Calculated properties

Within PBEsol, K₅AgO₂Se (P4/mmm) (-1% uniaxial strain along [001]) is found to have a hole mass (harmonic mean over directions) of 1.982 m_e, an energy relative to the unstrained cell of 0.525 meV/atom and a uniaxial stress, positive in tension of -0.593 GPa.
Within SevenNet-0 (machine-learned potential), PtAg₅ (C2/m) is found to have a shear modulus (Hill average) of 20.60 GPa, a Young's modulus (Hill average) of 58.09 GPa, a Poisson's ratio (Hill average) of 0.410, a longitudinal speed of sound in a polycrystal of 3.409 km/s, a transverse speed of sound in a polycrystal of 1.334 km/s and an elastic Debye temperature of 173.2 K.
ordered GaSe₀.₇₅S₀.₂₅ (Cm) (Cm order with 50% unlike pairs) was studied in HSE06+D3, where its density equals 4.690 g/cm³, its mean distance to the nearest neighbour equals 2.395 Å, its lattice constant a equals 12.87 Å, its lattice constant b equals 7.433 Å, its lattice constant c equals 8.388 Å and its β of the conventional cell equals 104.8 °.
Within r²SCAN, NpGa3 (Pm-3m) is found to have a volume of 19 Å³ per atom.
Within PBEsol+DMFT, Sc3Ni2Ag3 (P-62m) is found to have a largest lasting moment of a d shell in the paramagnet of 0.021 μB, a largest instantaneous moment of a d shell of 0.985 μB and a mass enhancement of the quasiparticles of 1.039.
Within PBEsol+DMFT, NiCo₅Al₄ (P4/mmm) (at 5 GPa) is found to have a largest lasting moment of a d shell in the paramagnet of 0.444 μB, a largest instantaneous moment of a d shell of 1.436 μB and a mass enhancement of the quasiparticles of 1.834.
Within AM05, FeRu₄In₅ (P4/mmm) (at 2.5 GPa) is found to have a net moment of 0.2 μB per atom.
HfV₂SSe₅ (P3m1) was studied in TASK, where its density of states within about 0.2 eV of the Fermi level equals 0.402 states/eV per atom, its spin polarisation near the Fermi level equals 78.52 % and its largest spin moment on one atom equals 1.651 μB.
Within HSE06+D3, β-acetonitrile (MeCN) (Cmc2₁) (at 2 GPa) is found to have a theoretical smallest direct gap of 8.074 eV and a hole mass (harmonic mean over directions) of 1.545 m_e.
Within PBEsol+DMFT, Fe3Al (Fm-3m) (+0.75% uniaxial strain along [110]) is found to have a theoretical band gap of 0.0 eV. Experiment gives unstrained Fe3Al (Fm-3m) a band gap of 0 eV (metallic, no gap).
CoTa (Pm3̄m) was studied in r2SCAN+SOC (remark: not the ground state), where its net moment equals 0.9 μB per atom.
ordered Mg₀.₅Zn₀.₅Al₂O₄ (F4̄3m) (at 8 GPa) was studied in SCAN, where its theoretical smallest direct gap equals 5.525 eV.